Computed values

Crystal	Space group	System	Functional	Remark	Result
the aqueous cleavage of the Si-N bond of Si(NH2)2(OH)-NHSiH3 (a cluster model of silicon nitride) by F⁻	-	1 further explicit water, etchant at 1 mol/L, associative path	ωB97M-V/SMD//B3LYP-D4	this method missed its lab check; in ωB97M-V/SMD it lies below a neighboring minimum, so is no barrier from that side; with so few waters the separated reactants lie too high, so the etchant seems too reactive	Gibbs free energy of TS3 (Si-N bond cleavage and H transfer) relative to the separated reactants at 25 °C 43.8 kJ mol⁻¹
Pt(111)-(2×2)-O, 0.25 ML in fcc hollows	-	reaction Pt(MeCp)Me3 → C9H15Pt* + H* (dissociative adsorption), in-plane supercell area 1.07 nm²	RPBE//r2SCAN+rVV10	not checked against measurements; its electronic state is in doubt	E_ads before reaction (negative = bound) 0.40 eV; reaction energy with the separated reactants as the zero of energy, to the product 0.92 eV; reaction energy at the most stable site found, from separated reactants to product 0.13 eV
3C-SiC	F-43m	P on Si's site next to a vacancy of Si, in its lowest form at each charge	DFT-HSE06	not checked against measurements	ΔE^f (q = -1, EF = Ev, hydrostatic, ΔV/V0 = -1.5%) -12 meV; ΔE^f (q = -1, EF = Ev, hydrostatic, ΔV/V0 = +1.5%) -2 meV; change in defect formation energy at -2% biaxial strain in the (001) plane, most favorable orientation, charge state -1, Fermi level at the VBM -218 meV; change in defect formation energy at +2% biaxial strain in the (001) plane, most favorable orientation, charge state -1, Fermi level at the VBM -280 meV; formation enthalpy change of the defect in charge state -1 with uniaxial loading along [110] to -1% strain, preferred orientation, Fermi energy at the valence-band edge -111 meV; formation enthalpy change of the defect in charge state -1 with uniaxial loading along [110] to +1% strain, preferred orientation, Fermi energy at the valence-band edge -99 meV
Ir(acac)* → Ir* + acac* on the Ir(100) surface	-	acac: acetylacetonate	harmonic transition-state theory on rev-vdW-DF2	this method missed its lab check on barriers; no saddle was found on the path	log₁₀ of the forward rate constant kf (s⁻¹) at 200 °C 5.3; log₁₀ of the forward rate constant kf (s⁻¹) at 300 °C 6.9; log₁₀ of the forward rate constant kf (s⁻¹) at 400 °C 8.1; log10 of the reverse reaction rate per site in s⁻¹ at unit coverages and 300 °C 7.7
zircon-type ZrSiO4	-	H in an interstitial position next to a La-for-Zr substitution, C1 geometry, q = 0	RPBE at r2SCAN's lattice	-	H–O bond length at the defect (96-site supercell, single k-point) 1.009 angstrom; H···O separation between the defect's hydrogen atom and the nearest acceptor it points towards in the 96-site cell with a single k-point 1.737 angstrom
O vacancy near the interface between amorphous Al2O3 and monolayer WSe2, Al2O3 on top	-	distance to interface 1 = 1.7 Å, in a-Al2O3, Al coordination number 3	HSE06+D3(BJ)	one site in one model; this method missed its lab check	isotropic hyperfine coupling constant A_iso of the 27Al nucleus with the most spin density, charge state +1 343.8 MHz
gas-phase oxidative addition IrCp + H2O → IrHCp(OH)	-	-	PBE0-D3(BJ)//ωB97X-D3(BJ)	the same calculation in ωB97M-V missed its lab check on transition metals' reaction enthalpies; strong spin-orbit coupling is left out	ΔrH(298 K) -267.7 kJ mol⁻¹
Rh(CF3C(O)CC(CF3)O)(CO)2(a) → Rh(CO)2(a) + CF3C(O)CC(CF3)O(a) on rhodium (211)	-	-	r2SCAN+rVV10//rev-vdW-DF2	this method puts whole depositions too far uphill; the slab's lower magnetic state isn't used	reaction energy with each species adsorbed separately -0.29 eV
interfacial Pt in the Cu(111)/N-TaN(0001) coincidence interface (N-terminated TaN, WC structure type)	-	area per solute 0.66 nm², supercell with 4:3 surface cells, rotation angle 30°, in-plane strains in TaN of -0.6% and -0.6%	DFT-r2SCAN	this method missed its lab check; an idealized interface, with no sites tried inside the TaN; the fracture surfaces are metastable; the host has moments that may be an artifact	Rice-Wang change in cleavage work per impurity atom (negative when embrittling), impurity left on the Cu side of the cleaved interface -0.15 eV; change in the Griffith work of interfacial separation due to the solute (solute on the Cu fracture surface) -0.04 J/m^2
a-In–Ga–Zn–O with cation ratio In:Ga:Zn = 5:1:3	-	In atom (bonded to 5 O; 3.72 Å from the defect) at an O vacancy (charge 0; the missing O was bonded to 4 In; nearest metals In at 1.8 Å, In at 1.9 Å, In at 1.9 Å, In at 3.6 Å and In at 3.7 Å)	DFT-r2SCAN	not checked against measurements; a learned potential made the glass; with the core hole its sign may differ	In 1s binding energy shift without final-state effects, relative to the In average in the defect-free film 0.34 eV; In 1s binding energy shift without final-state effects, relative to the same atom in the absence of the defect 0.01 eV
the aqueous equilibrium [Co(H2O)6]²⁺ + C7H3NO4²⁻ ⇌ [Co(C7H3NO4)(H2O)3] + 3 H2O	-	ligand, in any protonation state: dipicolinate	r2SCAN-D4/SMD//B3LYP-D4 with no outer waters	the same calculation in ωB97M-V/SMD missed its lab check; the method's mean absolute error on like measurements is 10.1 log units	log₁₀ K_bind (25 °C) 20.6
surface step MoO2F2* + Si* → MoO2F* + SiF* on an Mo(110) slab carrying 10.7 preadsorbed Si atoms per nm²	-	slab cell with a surface area of 1.12 nm²	RPBE//rev-vdW-DF2	the surface itself rearranges	transition-state energy relative to that on the clean surface, both referenced to the gas phase 1.86 eV
amorphous In-Ga oxide (In:Ga = 1:5)	-	O atom (bonded to 3 Ga; 3.23 Å from the defect) at an O vacancy (charge 0; the missing O was bonded to 3 Ga; nearest metals Ga at 1.5 Å, Ga at 1.5 Å, Ga at 3.4 Å, Ga at 3.7 Å and Ga at 3.7 Å)	DFT-r2SCAN	not checked against measurements; a learned potential made the glass; includes a lasting rearrangement of the glass; with the core hole its sign may differ	O 1s binding energy shift without final-state effects, relative to the O average in the defect-free film 0.06 eV; O 1s binding energy shift without final-state effects, relative to the same atom in the absence of the defect -0.24 eV
wurtzite ZnS containing 25 at.% magnesium relative to total cations	-	σ = 0, monodomain, single SQS configuration, Zn36Mg12S48	DFT-PBEsol	not checked against measurements	piezoelectric stress coefficient e33 0.32 C m⁻²; piezoelectric stress coefficient e31 -0.19 C m⁻²; piezoelectric stress coefficient e15 -0.14 C m⁻²; e31,f piezoelectric coefficient of a substrate-clamped film -0.31 C m⁻²
hydroxylated rutile SnO2(110) with 4.7 terminal OH and 4.7 bridging OH per nm²	-	reaction O-Sn(NMe2)3* + O → O-SnO(NMe2)2* + NMe2 (ligand's substitution by a radical; following O-H* + Sn(NMe2)4 → O-Sn(NMe2)3* + HNMe2; the grafted Sn is bonded to one O and one OH of the surface), in-plane supercell area 1.29 nm²	rev-vdW-DF2//r2SCAN+rVV10	not checked against measurements; sensitive to the slab's thickness; the starting surface has a lower form	reaction energy from separated reactants to separated products -1.83 eV
amorphous indium-zinc oxide (1:2 In:Zn)	-	O atom (bonded to 4 Zn; 3.81 Å from the defect) at interstitial H (charge -1; as a hydroxyl; nearest metals Zn at 2.2 Å, In at 2.5 Å, Zn at 2.5 Å, Zn at 2.6 Å and Zn at 2.7 Å)	DFT-r2SCAN	such values missed their lab check; a learned potential made the glass; it may ionize in a larger cell; metals trap two of the electrons, and in HSE06 such forms are almost never as stable as charge +1; includes a lasting rearrangement of the glass	¹⁷O C_Q -2.05 MHz; quadrupole asymmetry parameter η 0.24